First-principles data

the reaction MoO2F2* → MoO2F* + F* on Mo(110) precovered with 10.7 NH per nm², 1.12 nm² cell
functional: rev-vdW-DF2
remark: the barrier may be too high, as the path starts above the reactants' lowest state; the layer rearranges into a higher form than its reference, and a lower one may exist
transition-state Mo–F bond length for the bond being broken: 2.44 angstrom
ν‡ (magnitude of the imaginary frequency, fixed slab): 106 cm⁻¹
Bader charge on the adsorbate in the transition state (net): -1.71 e
zero-point energy correction to the forward activation energy: -0.01 eV